crystal & symmetry & functional & remark & alloy formation enthalpy from the Cm parent compounds PbCd$_{3}$S$_{4}$ and PbCd$_{3}$Se$_{4}$ [meV atom⁻¹] \\
\hline
monoclinic Cd3 Pb1 S3 Se1 & #8 & optB86b-vdW & doubtful: it includes the strain energy of another functional's geometry & 0.177 \\